Crystal & Symmetry & System & Functional & Remark & E_surf [J/m^2] \\
\hline
PaMn2Ga2(114) surface & No. 139 & - & r²SCAN & - & 2.0 \\
YMnCoSi2(103) surface & No. 129 & - & r²SCAN & - & 1.5 \\
Ni2MnTiO6 & R3 & (11-26) surface & r2SCAN+U & may be polar & 1.6 \\
ScNi4S2(211) surface & No. 136 & spin polarisation off & r²SCAN & - & 1.0 \\
CrNb3Se8(0001) surface & No. 164 & - & r2SCAN+rVV10 & - & 0.2 \\
RuCuZn2 & Fm-3m & (110) surface & r²SCAN & - & 1.7 \\
YScVFe3 & P63mc & (0001) surface & r²SCAN & - & 1.8 \\
Ta5B2As & I4/mcm & (105) surface & r²SCAN & - & 2.8 \\
Li4Be3O5(010) surface & No. 44 & - & r²SCAN & - & 1.1 \\
Be4SiN4(110) surface & No. 215 & - & r²SCAN & - & 2.1 \\
Cs2HgSn & I-4c2 & (110) surface & r²SCAN & perhaps lowered by a distortion & 0.1 \\
luzonite-type InGa3As4(310) surface & - & - & r2SCAN+rVV10 & - & 0.9 \\
RbAgMoS4 & I-4 & (130) surface & r2SCAN+rVV10 & may be polar & 0.3 \\
Fe2Ru2CuGa7(021) surface & No. 5 & - & r²SCAN & - & 1.2 \\
GaTi3N2(10-12) surface & No. 194 & - & r²SCAN & - & 2.0 \\
MnIrAl2 & P4/mmm & (102) surface & r²SCAN & - & 1.7 \\
Mg2(BO3)(OH) & No. 4 & (101) facet & r2SCAN+rVV10 & perhaps lowered by a distortion & 0.7 \\
NaAgSn2F10·2H2O & C2/m & (001) surface & r²SCAN & - & 0.2 \\
Ni11IrTa6Te12 & Cm & (100) surface, no spin & r2SCAN+rVV10 & - & 0.2 \\
antiperovskite Fe3PtN(111) surface & - & - & r²SCAN & - & 2.0 \\
Li2HgCdBi2(100) surface & No. 11 & - & r2SCAN+D4 & - & 0.3 \\
Be2O(NO3)2(210) surface & No. 205 & - & r²SCAN & perhaps lowered by a distortion & 0.2 \\
MgB12H10(031) surface & No. 74 & - & r²SCAN & may be polar & 0.7 \\
Nb15Al3Sn2(101) surface & No. 10 & - & r²SCAN & - & 2.1 \\
WC-type molybdenum monocarbide(11-20) surface & - & - & r²SCAN & - & 3.6 \\
Zr4V3CrAs4(10-1) surface & No. 6 & - & r²SCAN & - & 1.9 \\
Ti5Si(10-11) surface & No. 155 & - & r²SCAN & - & 2.2 \\
TaRe2C(001) surface & No. 139 & - & r²SCAN & - & 2.4 \\
MgTe (magnesium telluride) & No. 223 & (211) facet & r2SCAN+rVV10 & - & 0.3 \\
Mn2Pd2Al(103) surface & No. 139 & - & r²SCAN & - & 1.6 \\
Al3CrO6(0001) surface & No. 148 & - & r2SCAN+U & - & 1.7 \\
CdTeO2F2 & Cmcm & (110) surface & r²SCAN & - & 0.5 \\